{"compound": "gaseous MgCp(tBu)", "system": "name: (tert-butyl)(cyclopentadienyl)magnesium", "method": "ωB97M-V//ωB97X-D3(BJ)", "remark": "not checked against measurements; the ion is at best metastable", "adiabatic electron affinity [eV]": -0.05, "anion vertical detachment energy [eV]": 0.41}
{"compound": "Si(SiH3)3-H + HF (Si-H cleavage in water, Si cluster model)", "system": "6 additional explicit water molecules, 1 M etchant, associative mechanism", "method": "LC-ωPBE-D3(BJ)/SMD//B3LYP-D4", "remark": "this method missed its lab check", "Gibbs energy barrier at 25 °C (largest rise from the reactants or any minimum reached first) [kJ/mol]": 100.2, "log10 of the Eyring rate per bond in s⁻¹ (25 °C, 1 mol/L of etchant)": -4.8}
{"compound": "argutite (germanium dioxide)", "system": "As_{Ge}-V_{Ge}, charge -2, spin 1/2, about C1 symmetry, nucleus: Ge with 6 O at 1.74 to 1.97 Å, 1.91 Å from the atom with the most spin", "method": "HSE06 hybrid DFT", "remark": "the isotropic part lacks core polarization", "isotropic ⁷³Ge hyperfine coupling a [MHz]": 10.2, "axial ⁷³Ge hyperfine coupling b (A∥ = a + 2b) [MHz]": 0.34}
{"compound": "Si–O bond cleavage in Si(OSiH3)2(OH)-OH (SiO2 cluster model) by two HF molecules in aqueous solution", "system": "with 3 extra water molecules treated explicitly, 1 mol L⁻¹ preassembled etchant, via an associative pathway", "method": "B3LYP-D4/C-PCM", "remark": "this method missed its lab check", "Gibbs energy rise at 25 °C (between the two points that set ωB97M-V's barrier) [kJ/mol]": 66.8}
{"compound": "Ga-doped antipolar orthorhombic Pbca ZrO2 with 12.5% Ga on the cation sites and 3.12% charge-compensating O vacancies on the O sites", "system": "film constrained in plane to the (001) net of the polar phase, biaxially strained by 0%, own lowest-energy orientation, alloy modeled by one Zr28Ga4O62 SQS", "method": "r2SCAN+rVV10", "volume per cation site [Å³]": 33.43, "mean in-plane stress (positive if tensile) [GPa]": 3.1}
{"compound": "gas-phase addition W((CH3)3CN)2(N(CH3)2)2 + H2O → W((CH3)3CNH)((CH3)3CN)(N(CH3)2)2(OH)", "method": "transition-state theory with Eckart tunneling on r2SCAN-D4//ωB97X-D3(BJ)", "remark": "not checked against measurements; may be far slower at low pressure", "log10 of the rate constant in cm³ molecule⁻¹ s⁻¹ (100 °C, high-pressure limit)": -17.9, "log10 of the rate constant in cm³ molecule⁻¹ s⁻¹ (200 °C, high-pressure limit)": -17.3, "log10 of the rate constant in cm³ molecule⁻¹ s⁻¹ (300 °C, high-pressure limit)": -16.8, "log10 of the rate constant in cm³ molecule⁻¹ s⁻¹ (400 °C, high-pressure limit)": -16.3}
{"compound": "gaseous ReOF4", "system": "name: tetrafluorooxorhenium", "method": "CCSD(T)//ωB97X-D3(BJ)", "remark": "not checked against measurements", "adiabatic ionization energy [eV]": 10.53, "vertical electron affinity [eV]": 2.43, "adiabatic electron affinity [eV]": 2.89, "anion vertical detachment energy [eV]": 3.33}
{"compound": "amorphous multicomponent oxide with In, Ga and Zn cations in a mole ratio of 5:1:6", "system": "O atom (bonded to 2 In and 2 Zn at 2.05 to 2.24 Å), pristine structure from quench run 7", "method": "LAK on r2SCAN geometries", "remark": "such values missed their lab check; a learned potential made the glass", "quadrupole coupling C_Q of ¹⁷O [MHz]": 4.61}
{"compound": "sapphire (alumina)", "system": "Mo_{Al}, charge +1, spin 1, about C1 symmetry, nucleus: Mo with 6 O at 1.94 to 2.05 Å, part of the defect and with the most spin", "method": "HSE06 hybrid DFT", "remark": "transition-metal guests' couplings missed their lab check; the orbital term is left out, and may be large", "principal ⁹⁵Mo hyperfine value (smallest in size) [MHz]": 62.9, "principal ⁹⁵Mo hyperfine value (middle in size) [MHz]": 90.4, "principal ⁹⁵Mo hyperfine value (largest in size) [MHz]": 116, "core-polarization part of the isotropic ⁹⁵Mo hyperfine coupling [MHz]": 18.0}
{"compound": "the aqueous cleavage of the Si-N bond of Si(NHSiH3)(NH2)2-NH2 (a cluster model of silicon nitride) by H3PO4 with H3O⁺", "system": "3 further explicit waters, etchant at 1 mol/L, its parts already together, a second alternative to the lowest path found, associative path", "method": "PBE0-D3(BJ)/SMD//B3LYP-D4", "remark": "this method missed its lab check; ωB97M-V's Si-N barriers are far below those from measured etch rates", "Gibbs energy barrier at 25 °C (largest rise from the reactants or any minimum reached first) [kJ/mol]": 48.8}
{"compound": "the transition state in the aqueous cleavage of the Ti-N bond of Ti(OOH)(OH)2-NHTi(OH)3 (a cluster model of titanium nitride in peroxide) by water", "system": "3 further explicit waters, in pure water, hydrolysis; at this point: Ti-N breaks and H transfer", "method": "B3LYP-D4/C-PCM", "Ti-N distance (bond to the leaving group) [Å]": 3.022, "magnitude of the imaginary frequency [cm-1]": 89}
{"compound": "Co substituting for Sc at the Σ3 (112)[1-10] symmetric tilt grain boundary of L1₂ Al3Sc", "system": "GB solute coverage = 0.61 atoms nm⁻²", "method": "r2SCAN + Landauer transport", "remark": "this method missed its lab check on pure metals' clean boundaries; may not be converged", "specific resistance added to the clean boundary's [fΩ m²]": 0.16, "specific resistance [fΩ m²]": 1.94, "mean electron reflection probability [%]": 52.2, "Landauer conductance per area [×10¹⁵ S/m²]": 0.2689}
{"compound": "amorphous multicomponent oxide with In, Ga and Zn cations in a mole ratio of 3:2:1", "system": "In atom (bonded to 6 O; 2.62 Å from the defect) at interstitial H (charge -1; as H on metal; nearest metals In at 1.8 Å, Ga at 1.9 Å, Ga at 2.3 Å, In at 2.6 Å and Ga at 3.7 Å)", "method": "HSE06 on r2SCAN geometries", "remark": "such values missed their lab check, which had only other elements; a learned potential made the glass; usually not the lowest form at this charge; includes a lasting rearrangement of the glass", "quadrupole coupling C_Q of ¹¹⁵In [MHz]": -85}
{"compound": "splitting of surface-bound SiFI2 into surface-bound SiI2 and one fluorine adatom on the nickel/silicon-terminated (010) face of NiSi (b the shortest axis, c the longest)", "method": "harmonic transition-state theory on RPBE//rev-vdW-DF2", "remark": "further bonds break past the saddle", "log10 of the forward rate constant in s⁻¹ (200 °C)": 5.4, "log10 of the forward rate constant in s⁻¹ (300 °C)": 6.6, "log10 of the forward rate constant in s⁻¹ (400 °C)": 7.5, "log10 of the backward rate constant in s⁻¹ (300 °C, per site at unit coverages)": 0.2}
{"compound": "reaction Si3H8* → SiH3SiH2* + SiH3* on Ni-terminated δ-Ni2Si(100) (axes b < a < c) precovered with 5.7 CO per nm²", "system": "periodic surface cell of 1.05 square nanometres", "method": "harmonic transition-state theory on rev-vdW-DF2", "remark": "this method missed its lab check on clean surfaces' barriers; the layer rearranges into a higher form than its reference, and a lower one may exist; the barrier may be too high, as the path starts above the reactants' lowest state", "log10 of the backward rate constant in s⁻¹ (300 °C, per site at unit coverages)": -7.0}
{"compound": "amorphous In-Ga-Zn oxide (In:Ga:Zn = 2:1:2)", "system": "O atom (bonded to 1 In, 1 Ga and 1 Zn; 3.49 Å from the defect) at an O vacancy (charge +2; the missing O was bonded to 3 In and 1 Zn; nearest metals Zn at 2.0 Å, In at 2.2 Å, In at 2.6 Å, Zn at 2.8 Å and In at 3.2 Å)", "method": "LAK on r2SCAN geometries", "remark": "such values missed their lab check; a learned potential made the glass", "quadrupole coupling C_Q of ¹⁷O [MHz]": 4.45}
{"compound": "HfSiO4", "space_group": "I41/amd", "system": "vacancy of Si, charge +2, spin 2, about Cs symmetry, nucleus: Si with 5 O at 1.65 to 1.86 Å, part of the defect, 3.28 Å from the atom with the most spin", "method": "PBEsol on HSE06 geometries", "remark": "a lower, rearranged state exists; the state is in doubt", "net spin on the atom (in its Voronoi cell) [electrons]": -0.020}
{"compound": "zinc-blende InP", "space_group": "F-43m", "system": "S on P's site next to interstitial H, charge 0, C3v symmetry", "method": "r2SCAN meta-GGA", "remark": "the structure may be metastable in r2SCAN", "bond length H-In (at the defect, 64-site cell, one k-point) [Å]": 1.874, "mean distance from S to 3 In neighbours (for the defect's S, 64-site cell, one k-point) [Å]": 2.584, "net spin moment [μB]": 0}
{"compound": "H-decorated V_Ga near the Al2SiO5/GaN(0001) interface", "system": "depth 3.5 Å in the GaN, Ga-polar (0001) face against Al2SiO5, interface 1", "method": "HSE06 hybrid DFT", "remark": "one site in one model; this method missed its lab check", "isotropic N-14 hyperfine coupling of the atom with the most spin (charge state 0) [MHz]": 17.5}
{"compound": "a single Pd adatom at an A step (with a square microfacet) of Co(0001)", "method": "transition-state theory on r2SCAN+rVV10 with RPBE's prefactor", "remark": "this method missed its lab check on barriers; the prefactor is assumed, and may be tenfold off", "rate per path of descending the step by exchange (25 °C) [s⁻¹]": 1.2e+10, "rate per path of descending the step by exchange (100 °C) [s⁻¹]": 3.3e+10}
{"compound": "wurtzite aluminum nitride", "space_group": "No. 186", "system": "Zr_{Al}-V_{N}, charge +1, spin 1/2, about Cs symmetry, nucleus: Al with 3 N at 1.86 to 1.90 Å, 3.04 Å from the atom with the most spin, mean of 2 alike", "method": "HSE06 hybrid DFT", "remark": "the isotropic part lacks core polarization", "principal ²⁷Al hyperfine value (smallest in size) [MHz]": 6.03, "principal ²⁷Al hyperfine value (middle in size) [MHz]": 8.14, "principal ²⁷Al hyperfine value (largest in size) [MHz]": 18.6}
{"compound": "amorphous SiO2 with an amorphous Al2O3 overlayer", "system": "O atom (bonded to 3 Al at 1.78 to 1.84 Å; 2.5 Å from the defect's centre; 5.3 Å into the amorphous Al2O3 from the interface) at an O vacancy (charge 0; 5.2 Å into the amorphous Al2O3 from the interface) in a stack", "method": "r2SCAN ΔSCF on HSE06 geometries", "remark": "atoms' shifts narrowly missed their lab check; one small model of the interface", "core-level O 1s binding-energy shift (relative to the mean line inside the amorphous Al2O3 without the defect) [eV]": -0.17}
{"compound": "ScAl", "space_group": "No. 221", "system": "lithium diffusion by exchange with a vacancy, on the Sc sublattice, in a pair with one Sc vacancy", "method": "RPBE on r2SCAN geometries", "remark": "not checked against measurements", "solute-vacancy binding energy (positive if they attract) [eV]": 0.02}
{"compound": "reaction Zr(N(CH3)2)* → Zr* + N(CH3)2* on Al-terminated D023-ZrAl3(110)", "method": "optB88-vdW//rev-vdW-DF2", "remark": "this method puts whole depositions too far uphill", "reaction energy (each species adsorbed separately) [eV]": -0.04}
{"compound": "6-atom niobium nucleus on the surface of monolayer WS2", "system": "unreacted with the surface", "method": "DFT (PBEsol)", "remark": "the same calculation in r2SCAN+rVV10 missed its lab check", "energy of the heaped or upright form less the flat-lying form [eV]": -2.88}
{"compound": "intermediate of the gas-phase addition Mo((CH3)3CN)2(N(CH3)2)2 + BH3 → MoH(BH2NC(CH3)3)((CH3)3CN)(N(CH3)2)2", "system": "singlet state, old and new bonds both present", "method": "ωB97X-D3(BJ)", "entropy at 298 K and 1 bar relative to the separated reactants [J/(mol K)]": -188.0, "Mo-B distance (additional bond between the two reactants) [Å]": 2.54, "Mo-B Mayer bond order (additional bond between the two reactants)": 0.13, "total Hirshfeld charge on the first reactant's atoms [e]": 0.35}
{"compound": "As2Se3 in non-crystalline form", "system": "reaction As-Se + NH3 → As-NH2 + H-Se of one molecule with one As-Se bond, at one 2.43 Å bond picked for a low transition state and for a low product, with the attacked As bonded to 3 Se, and the leaving Se to 2 As at an angle of 91° to the bond, in the product", "method": "r2SCAN+rVV10", "remark": "a learned potential made the glass", "Bader charge of the attacked As [e]": 0.87, "Bader charge of the leaving Se [e]": -0.09, "Bader charge of the molecule's N [e]": -1.32, "Bader charge of the transferred H [e]": -0.06}
{"compound": "gas-phase GeF4(OH2) fragmenting into GeF3(OH2) and atomic fluorine", "method": "CCSD(T)//ωB97X-D3(BJ)", "remark": "not checked against measurements", "bond dissociation energy at 0 K [eV]": 5.37}
{"compound": "amorphous In-Ga oxide (In:Ga = 2:1)", "system": "O atom (bonded to 2 In and 2 Ga; 3.44 Å from the defect) at an O vacancy (charge 0; the missing O was bonded to 2 In and 2 Ga; nearest metals In at 1.7 Å, Ga at 1.7 Å, In at 2.1 Å, Ga at 2.9 Å and Ga at 3.6 Å)", "method": "r2SCAN meta-GGA", "remark": "such values missed their lab check; a learned potential made the glass; includes a lasting rearrangement of the glass", "quadrupole coupling C_Q of ¹⁷O [MHz]": -3.44, "field-gradient asymmetry η": 0.37}
{"compound": "oxygen vacancy in amorphous indium–titanium oxide (In:Ti atomic ratio 5:1)", "system": "sample of 19 electron-trapping sites, Fermi energy at the conduction band edge", "method": "DD-PBE0", "remark": "a learned potential made the glass; not checked against measurements; single trapped electrons weren't searched, and may be lower in hybrids", "share of sites whose stable charge is +2 [%]": 68, "share of sites whose stable charge is 0 [%]": 32}
{"compound": "baddeleyite-type hafnium oxide", "system": "La_{Hf}-S_{O}, charge 0, spin 1/2, on the O site with 3 Hf at a mean 2.08 Å, about C1 symmetry, nucleus: O with 3 Hf at 2.09 to 2.23 Å and 1 La at 2.42 Å, 3.01 Å from the atom with the most spin", "method": "HSE06 hybrid DFT", "remark": "this charge is never the stable one", "isotropic ¹⁷O hyperfine coupling a [MHz]": -6.80, "axial ¹⁷O hyperfine coupling b (A∥ = a + 2b) [MHz]": -3.73, "quadrupole coupling eQVzz/h of ¹⁷O [MHz]": 0.86, "field-gradient asymmetry η": 0.31, "net spin on the atom (in its Voronoi cell) [electrons]": 0.026, "net s spin on the atom (in its PAW sphere) [electrons]": 0.001}
{"compound": "trinickel silicide (Ni3Si)", "space_group": "No. 221", "system": "platinum diffusion by exchange with a vacancy, on the Ni sublattice, in a pair with one Ni vacancy", "method": "r2SCAN meta-GGA", "remark": "not checked against measurements", "solute-vacancy binding energy (positive if they attract) [eV]": 0.24}